{"compound": "L12 Pd3Fe(111) surface", "space_group": "Pm-3m, cubic", "system": "6.6 Å film", "method": "DFT (PBEsol)", "mean distance to the closest neighbouring atom [Å]": 2.646, "film thickness (nucleus to nucleus) [Å]": 4.402, "shortest interatomic distance [Å]": 2.613}
{"compound": "marcasite FeTe2(010) surface", "system": "9.1 Å film", "method": "DFT-LDA", "remark": "doubtful", "mean distance to the closest neighbouring atom [Å]": 2.448, "film thickness (nucleus to nucleus) [Å]": 8.021, "shortest interatomic distance [Å]": 2.381}
{"compound": "Cd2Zn3S3Se2", "space_group": "R3m", "system": "(11-20) surface, 4.0 Å film", "method": "DFT (PBEsol)", "mean distance to the closest neighbouring atom [Å]": 2.311, "film thickness (nucleus to nucleus) [Å]": 2.545, "shortest interatomic distance [Å]": 2.239}
{"compound": "ilmenite-type ZnSnO3(0001) surface", "space_group": "R-3, rhombohedral", "system": "14.3 Å film", "method": "DFT (PBE)", "mean distance to the closest neighbouring atom [Å]": 2.018, "film thickness (nucleus to nucleus) [Å]": 12.18, "shortest interatomic distance [Å]": 1.911}
{"compound": "TaSi2C2Sn(11-20) surface", "space_group": "P3m1, trigonal", "system": "6.2 Å film", "method": "DFT (PBE)", "mean distance to the closest neighbouring atom [Å]": 2.008, "film thickness (nucleus to nucleus) [Å]": 5.213, "shortest interatomic distance [Å]": 1.785}
{"compound": "InGaNAs(11-20) surface", "space_group": "P3m1, trigonal", "system": "5.6 Å film", "method": "r2SCAN meta-GGA", "mean distance to the closest neighbouring atom [Å]": 2.074, "film thickness (nucleus to nucleus) [Å]": 4.566, "shortest interatomic distance [Å]": 1.842}
{"compound": "FeNbTe3", "space_group": "P21/m, monoclinic", "system": "two-dimensional structure, 1 layer", "method": "PBE+D3(BJ)", "mean distance to the closest neighbouring atom [Å]": 2.664, "separation of the outermost nuclei along the surface normal [Å]": 4.560, "lattice parameter along the a axis [Å]": 3.382, "unit-cell edge length b [Å]": 10.27}
{"compound": "YSc(11-20) surface", "space_group": "P-6m2, hexagonal", "system": "3.4 Å film", "method": "DFT (PBEsol)", "mean distance to the closest neighbouring atom [Å]": 3.213, "film thickness (nucleus to nucleus) [Å]": 2.008, "shortest interatomic distance [Å]": 3.213}
{"compound": "ordered PtSe1.5S0.5", "system": "two-dimensional structure", "method": "DFT (PBEsol)", "mean distance to the closest neighbouring atom [Å]": 2.443, "separation of the outermost nuclei along the surface normal [Å]": 2.675, "lattice parameter along the a axis [Å]": 3.654, "unit-cell edge length b [Å]": 6.331, "avg. distance from S to its 3 NNs [Å]": 2.399, "avg. distance from Se to its 3 NNs [Å]": 2.493}
{"compound": "Mg2AgZn(110) surface", "space_group": "Fm-3m, cubic", "system": "14.1 Å film", "method": "DFT (PBE)", "mean distance to the closest neighbouring atom [Å]": 2.862, "film thickness (nucleus to nucleus) [Å]": 12.05, "shortest interatomic distance [Å]": 2.840}
{"compound": "CaN2", "space_group": "I4/mmm", "system": "(100) surface, 7.1 Å film", "method": "r2SCAN meta-GGA", "mean distance to the closest neighbouring atom [Å]": 1.623, "film thickness (nucleus to nucleus) [Å]": 5.557, "shortest interatomic distance [Å]": 1.196}
{"compound": "Sn2ZnO3", "space_group": "P21/m, monoclinic", "system": "two-dimensional structure, 2 layers", "method": "PBE+D3(BJ)", "mean distance to the closest neighbouring atom [Å]": 2.098, "separation of the outermost nuclei along the surface normal [Å]": 7.218, "avg. interlayer spacing [Å]": 4.043}
{"compound": "TiCrS2(10-10) surface", "space_group": "P-3m1, trigonal", "system": "8.8 Å film", "method": "DFT (PBE)", "mean distance to the closest neighbouring atom [Å]": 2.395, "film thickness (nucleus to nucleus) [Å]": 7.933, "shortest interatomic distance [Å]": 2.325}
{"compound": "ordered In0.5Ga0.5N", "system": "slab cut parallel to the (11-20) plane, about 8 Å thick (on the ordered crystal's own axes), with As for the outermost In", "method": "DFT (PBEsol)", "mean distance to the closest neighbouring atom [Å]": 1.941, "separation of the outermost nuclei along the surface normal [Å]": 6.908, "minimum distance d_min from a substitution site to any atom in the rest of the slab [Å]": 1.877}
{"compound": "MnP-type NiSi", "space_group": "Pnma", "system": "(001) surface, 5.5 Å film", "method": "DFT-LDA", "mean distance to the closest neighbouring atom [Å]": 2.210, "film thickness (nucleus to nucleus) [Å]": 3.859, "shortest interatomic distance [Å]": 2.188}
{"compound": "MnCoPdNi", "space_group": "Pmm2", "system": "(110) surface, 6.3 Å film", "method": "DFT (PBEsol)", "mean distance to the closest neighbouring atom [Å]": 2.442, "film thickness (nucleus to nucleus) [Å]": 4.500, "shortest interatomic distance [Å]": 2.368}
{"compound": "ZrN", "space_group": "P63/mmc", "system": "(10-10) surface, 5.5 Å film", "method": "DFT (PBE)", "mean distance to the closest neighbouring atom [Å]": 2.204, "film thickness (nucleus to nucleus) [Å]": 3.973, "shortest interatomic distance [Å]": 2.180}
{"compound": "CsCl-type NiAl(110) surface", "system": "16.2 Å film", "method": "DFT (PBEsol)", "mean distance to the closest neighbouring atom [Å]": 2.452, "film thickness (nucleus to nucleus) [Å]": 14.32, "shortest interatomic distance [Å]": 2.387}
{"compound": "RbF(001) surface", "space_group": "Fm-3m, cubic", "system": "10.9 Å film", "method": "DFT-LDA", "mean distance to the closest neighbouring atom [Å]": 2.694, "film thickness (nucleus to nucleus) [Å]": 8.207, "shortest interatomic distance [Å]": 2.689}
{"compound": "IrRhNiAl3", "space_group": "P4mm", "system": "(110) surface, 6.3 Å film", "method": "DFT (PBE)", "mean distance to the closest neighbouring atom [Å]": 2.525, "film thickness (nucleus to nucleus) [Å]": 4.460, "shortest interatomic distance [Å]": 2.428}
{"compound": "ZrVC2(11-20) surface", "space_group": "R-3m, rhombohedral", "system": "6.2 Å film", "method": "r2SCAN meta-GGA", "mean distance to the closest neighbouring atom [Å]": 1.997, "film thickness (nucleus to nucleus) [Å]": 4.800, "shortest interatomic distance [Å]": 1.902}
{"compound": "Al2SbAs", "space_group": "P4mm", "system": "sheet, 2 layers", "method": "PBE+D3(BJ)", "mean distance to the closest neighbouring atom [Å]": 2.608, "separation of the outermost nuclei along the surface normal [Å]": 9.058, "avg. interlayer spacing [Å]": 5.683}
{"compound": "LaPd2Ge2", "space_group": "I4/mmm", "system": "(100) surface, 4.3 Å film", "method": "DFT (PBEsol)", "mean distance to the closest neighbouring atom [Å]": 2.550, "film thickness (nucleus to nucleus) [Å]": 2.637, "shortest interatomic distance [Å]": 2.473}
{"compound": "ordered W0.6Mo0.4(100) surface", "space_group": "C2/m, monoclinic", "system": "6.4 Å film", "method": "DFT-LDA", "mean distance to the closest neighbouring atom [Å]": 2.585, "film thickness (nucleus to nucleus) [Å]": 4.814, "shortest interatomic distance [Å]": 2.559}
{"compound": "LuScP2(110) surface", "space_group": "P4/mmm, tetragonal", "system": "8.2 Å film", "method": "DFT (PBE)", "mean distance to the closest neighbouring atom [Å]": 2.663, "film thickness (nucleus to nucleus) [Å]": 5.625, "shortest interatomic distance [Å]": 2.577}
{"compound": "ordered PtGe0.5Si0.5(100) surface", "space_group": "Pmma, orthorhombic", "system": "5.0 Å film", "method": "DFT (PBE)", "mean distance to the closest neighbouring atom [Å]": 2.458, "film thickness (nucleus to nucleus) [Å]": 2.599, "shortest interatomic distance [Å]": 2.439}
{"compound": "CuS2(100) surface", "space_group": "Pnnm, orthorhombic", "system": "7.1 Å film", "method": "DFT (PBE)", "mean distance to the closest neighbouring atom [Å]": 2.143, "film thickness (nucleus to nucleus) [Å]": 6.364, "shortest interatomic distance [Å]": 2.043}
{"compound": "MgSn(100) surface", "space_group": "Pmmn, orthorhombic", "system": "5.3 Å film", "method": "DFT-LDA", "mean distance to the closest neighbouring atom [Å]": 2.896, "film thickness (nucleus to nucleus) [Å]": 3.304, "shortest interatomic distance [Å]": 2.866}
{"compound": "KFeCl3(001) surface", "space_group": "Pnma, orthorhombic", "system": "7.1 Å film", "method": "DFT (PBEsol)", "mean distance to the closest neighbouring atom [Å]": 2.514, "film thickness (nucleus to nucleus) [Å]": 5.713, "shortest interatomic distance [Å]": 2.319}
{"compound": "LiFeP(100) surface", "space_group": "P4/nmm, tetragonal", "system": "7.3 Å film", "method": "DFT (PBEsol)", "remark": "doubtful", "mean distance to the closest neighbouring atom [Å]": 2.308, "film thickness (nucleus to nucleus) [Å]": 5.531, "shortest interatomic distance [Å]": 2.129}
{"compound": "InGaAlAs3", "system": "slab cut parallel to the (010) plane, about 10 Å thick ({100} on the underlying tetragonal axes), with P for the outermost As", "method": "DFT (PBE)", "mean distance to the closest neighbouring atom [Å]": 2.462, "separation of the outermost nuclei along the surface normal [Å]": 8.687, "minimum distance d_min from a substitution site to any atom in the rest of the slab [Å]": 2.376}
{"compound": "Mn3FeTe4(10-10) surface", "space_group": "P-3m1, trigonal", "system": "3.5 Å film", "method": "DFT (PBEsol)", "mean distance to the closest neighbouring atom [Å]": 2.637, "film thickness (nucleus to nucleus) [Å]": 2.533, "shortest interatomic distance [Å]": 2.535}